Calculated properties

| Crystal | Case | Theory | Remark | ΔE$_{seg}$ (reference: solute at its most stable site in bulk Mo, negative = favourable) [eV] |
|---|---|---|---|---|
| C interstitial at the Σ27 boundary joining (1 $\bar{4}$ 1) and ($\bar{1}$1 $\bar{4}$ 5) planes of two bcc Mo grains, asymmetric, misorientation 35.4° | stability rank 50 (of 67 sites, from the most stable down) by ML interatomic potential, 0.79 solute atoms per nm² of area | GGA-PBEsol | not checked against measurements | -0.35 |